DFT results

r2SCAN meta-GGA run on baddeleyite-type hafnia, aluminum–indium complex (Al_Hf–In_Hf), in the q = -2 charge state finished: Bader charge of O (one atom 0.8 Å from the defect's centre) = -1.41 e, Bader charge of O (one atom 2.2 Å from the defect's centre) = -1.38 e, Bader charge of O (one atom 2.3 Å from the defect's centre) = -1.40 e, Bader charge of O (one atom 2.4 Å from the defect's centre) = -1.33 e, Bader charge of Hf (one atom 2.8 Å from the defect's centre) = 2.63 e, Bader charge of Hf (one atom 3.0 Å from the defect's centre) = 2.64 e
LAK on r2SCAN geometries run on amorphous mixed oxide of indium, gallium and zinc in the atomic proportions 1:2:1, O atom (bonded to 1 In and 2 Ga; 3.41 Å from the defect) at interstitial H (charge -1; as H on metal; nearest metals Ga at 1.6 Å, Zn at 2.1 Å, In at 2.8 Å, Zn at 3.0 Å and Zn at 3.2 Å) (remark: such values missed their lab check; a learned potential made the glass; usually not the lowest form at this charge) finished: quadrupole coupling C_Q of ¹⁷O = 5.43 MHz
optB88-vdW//rev-vdW-DF2 run on decomposition of MoO* to Mo* and O* on the (110) surface of Mo3Si, Si-terminated and precovered with 14.8 Si per nm², A = 1.35 nm² (remark: the same calculation in rev-vdW-DF2 missed its lab check on clean surfaces' barriers; the surface itself rearranges; the layer has a lower arrangement that the search missed; the barrier may be too high, as the path starts above the reactants' lowest state; the saddle has no imaginary mode on a rigid slab; a lower path, on which other bonds change too, may exist) finished: reverse activation barrier from the separately adsorbed products = 1.57 eV
r2SCAN meta-GGA run on near-interface In–H complex (In on the Si site) in HfO2/Si(001), 3.0 Å deep in Si, interface 1, top HfO2/Si(001) interface (remark: one site in one model; one charge is only metastable; its depth differs with its charge; the same calculation in HSE06 missed its lab check) finished: transition level above valence band of Si (+1/0) = -1.04 eV
r2SCAN+rVV10 run on α-cristobalite SiO2(101) with 4.9 single silanols per nm², band of the O-H stretch of weakly hydrogen-bonded OH bonded to Si (one mode per cell) at the reacting site before the step O-MoCl4* + H2S → O-MoCl3(SH)* + HCl (earlier: MoCl5 binds at O-H and loses Cl as HCl), 1.6 nm² cell (remark: not checked against measurements) finished: infrared intensity (per cell, field normal to the surface) = 20 km/mol
RPBE//rev-vdW-DF2 run on reaction Cu(dmap)2* → Cu(dmap)* + dmap* on Al/Cu-terminated η2-CuAl(001) (axes b < c < a), dmap: 1-dimethylamino-2-propoxide (remark: the saddle has no imaginary mode on a rigid slab; it probably has a faster way to split) finished: activation barrier from the adsorbed reactant = 0.03 eV, energy of the transition state relative to the gas-phase reactant = -2.69 eV
r2SCAN+rVV10//rev-vdW-DF2 run on reaction Rh(MeCp)(chd)* → Rh(cyclo[CH2CHCHCHCHCH])(MeCp)* + H* on Rh(211) precovered with 7.9 O per nm², 1.78 nm² cell, chd: 1,3-cyclohexadiene (remark: the same calculation in rev-vdW-DF2 missed its lab check on clean surfaces' barriers; the layer rearranges into a higher form than its reference, and a lower one may exist; an adsorbate's ring lies on the surface, and has nearly left its metal; the surface itself rearranges; the slab's lower magnetic state isn't used) finished: activation barrier from the adsorbed reactant = 0.62 eV
r2SCAN meta-GGA run on ordered Hf0.5Zr0.5O2 (Pc), gallium–tantalum complex (Ga_Hf–Ta_Hf), ordered alloy, ground-state structure in each charge state (remark: not checked against measurements) finished: transition level above valence band (0/-1) = 4.20 eV, pressure coefficient of the transition level's height above the valence band (0/-1) = 16 meV/GPa, pressure coefficient of the transition level's depth below the conduction band (0/-1) = -3 meV/GPa
r2SCAN on HSE06 geometries run on B1 magnesium oxide, fluorine–gallium complex (F_O–Ga_Mg), charge state +1, S = 1/2, approximately C_4v symmetry (remark: this charge is never the stable one) finished: net spin on all the F atoms = 0.09 electrons, net spin on all the Ga atoms = 0.41 electrons, net spin on all the Mg atoms = 0.08 electrons, net spin on all the O atoms = 0.42 electrons
HSE06 hybrid DFT run on an O vacancy with added Cl near the interface of amorphous HfO2 on amorphous InGaZnO4, 5.7 Å into the amorphous HfO2 from interface 1 (remark: one site in one model; a metastable level; the defect moves or rebonds away from this site; includes a wider rearrangement of the stack; this method missed its lab check) finished: transition level above valence band of amorphous InGaZnO4 (+2/+1) = 1.26 eV
r2SCAN molecular dynamics run on unsupported monolayer h-BN, one impact of a neutral 5 eV Cl atom, perpendicular incidence, target point 0.1 Å from the highest B, line 0.10 Å from the top B atom and 1.38 Å from the top N atom, substrate at 0 K, depth zero at the host's highest atom and negative above it (remark: one trajectory, not a mean) finished: kinetic energy of the slab (at 1.3 fs) = 0.00 eV, kinetic energy of the slab (at 13.1 fs) = 0.01 eV, kinetic energy of the slab (at 24.9 fs) = 0.02 eV, kinetic energy of the slab (at 39.2 fs) = 0.68 eV, kinetic energy of the slab (at 41.2 fs) = 1.13 eV, kinetic energy of the slab (at 81.5 fs) = 2.17 eV
TASK on r2SCAN geometries run on Cd-doped GaAlAs2 (P-4m2, 3.12% of Ga sites substituted, 3.4×10²⁰ cm⁻³), ordered alloy, periodically repeated neutral dopants, lattice constants fixed at the undoped r2SCAN values, no SOC (remark: the same calculation in HSE06 missed its lab check) finished: optical effective mass of the holes = 0.518 m_e, unscreened plasma energy = 0.954 eV
harmonic transition-state theory on optB88-vdW//rev-vdW-DF2 run on reaction Al(N(CH3)2)Cl* → AlCl* + N(CH3)2* on Al/Cu-terminated θ-CuAl2(101) (remark: the same calculation in rev-vdW-DF2 missed its lab check on barriers) finished: log10 of the forward rate constant in s⁻¹ (200 °C) = 5.8, log10 of the forward rate constant in s⁻¹ (300 °C) = 7.1, log10 of the forward rate constant in s⁻¹ (400 °C) = 8.1, log10 of the backward rate constant in s⁻¹ (300 °C, per site at unit coverages) = 9.0
HSE06 on r2SCAN geometries run on amorphous GaZnO_x (Ga/Zn = 1/5), Zn atom (bonded to 4 O; 3.30 Å from the defect) at interstitial H (charge +1; as a hydroxyl; nearest metals Ga at 2.5 Å, Zn at 2.6 Å, Zn at 2.9 Å, Zn at 2.9 Å and Zn at 3.0 Å) (remark: such values missed their lab check; a learned potential made the glass) finished: quadrupole coupling C_Q of ⁶⁷Zn = -20.3 MHz
HSE06 on r2SCAN geometries run on amorphous GaZnO_x (Ga/Zn = 1/2), Zn atom (bonded to 4 O; to 3 O without the defect; 3.29 Å from the defect) at an O vacancy (charge +2; the missing O was bonded to 3 Zn; nearest metals Zn at 2.1 Å, Zn at 2.7 Å, Zn at 2.7 Å, Ga at 3.2 Å and Zn at 3.3 Å) (remark: such values missed their lab check; a learned potential made the glass; includes a lasting rearrangement of the glass) finished: quadrupole coupling C_Q of ⁶⁷Zn = 30.3 MHz
r2SCAN meta-GGA run on wurtzite aluminum nitride (P63mc), zirconium–hydrogen complex (Zr_Al–H_i), charge 0, Cs symmetry, local vibrational mode: the 3rd highest of 3 finished: harmonic wavenumber = 1282 cm-1, harmonic wavenumber (D in place of the defect's H) = 944 cm-1
PBE0-D3(BJ)//ωB97X-D3(BJ) run on intermediate complex in the ligand exchange RhCl3 + GeH4 → RhHCl2 + GeH3Cl in the gas phase, singlet, Rh–Cl not yet broken, Rh–H already formed, no other reacting bond present (remark: not checked against measurements; a ground state's spin is unsure) finished: enthalpy at 298 K relative to the separated reactants = -91.9 kJ/mol
LAK on r2SCAN geometries run on amorphous GaZnO_x (Ga/Zn = 1/1), O atom (bonded to 2 Ga and 1 Zn at 1.84 to 1.97 Å), undefected host, quenched structure no. 6 (remark: such values missed their lab check; a learned potential made the glass; the sign means little, as η is near 1) finished: quadrupole coupling C_Q of ¹⁷O = 3.59 MHz
rev-vdW-DF2 run on GaN(10-10), clean surface, band of the symmetric C-H stretch of CH3 bonded to Si (the higher in wavenumber of 2 such; 2 modes per cell) at the reacting site after the step SiMe3(NMe2) → SiMe3* + NMe2*, simulation cell of 1.0 nm² (remark: the product may have lower forms) finished: harmonic wavenumber (intensity-weighted mean) = 2936 cm-1
RPBE run on Mg diffusion along the Σ19 (331)[1-10] symmetric tilt grain boundary in fcc Al (remark: the same calculation in r2SCAN missed its lab check) finished: activation energy including any defect formation (along [1-10]) = 0.93 eV, activation energy including any defect formation (along [11-6]) = 1.16 eV
r2SCAN meta-GGA run on H at the Σ7 (321)[-111] symmetric tilt grain boundary in fcc Ir, interstitial, 1.21 solute atoms per nm² finished: shortest H-Ir distance = 1.73 Å, Bader charge of the H solute = -0.04 e, expansion normal to the boundary, relative to the clean one = 0.03 Å
rev-vdW-DF2 run on elementary step CH3C(C)NCCHN* → CH3C(C)NC* + HCN* on CoAl(110) (Al/Co termination) precovered with 3.3 AlCl per nm², A = 0.91 nm² (remark: this method missed its lab check on clean surfaces' barriers; the barrier may be too high, as the path starts above the reactants' lowest state) finished: activation barrier from the adsorbed reactant = 1.31 eV, reverse activation barrier from the separately adsorbed products = 2.12 eV, energy of the transition state less that on the clean surface, both relative to the gas = -0.01 eV
HSE06 on r2SCAN geometries run on amorphous In-Ga-Zn oxide (In:Ga:Zn = 2:1:3), Ga atom (with a share of the trapped electrons; neighbours O at 1.87, 1.90 and 1.93 Å; nearest metal Zn at 2.69 Å; 1.65 Å from the defect) at an O vacancy (charge 0; the missing O was bonded to 1 In, 1 Ga and 1 Zn; nearest metals Ga at 1.7 Å, Zn at 1.7 Å, In at 2.2 Å, In at 3.0 Å and Zn at 3.3 Å) (remark: such values missed their lab check; a learned potential made the glass) finished: quadrupole coupling C_Q of ⁷¹Ga = -16.8 MHz, field-gradient asymmetry η = 0.86
HSE06 hybrid DFT run on Al vacancy near the SiO2/polar-Al0.25Ga0.75N interfaces, 3.1 Å into the Al0.25Ga0.75N from interface 1, the metal face, (0001), of Al0.25Ga0.75N against SiO2, site bonded to 4 N (remark: one site in one model; not converged with the cell's size; this method missed its lab check) finished: effective correlation energy U (charge -1) = 0.58 eV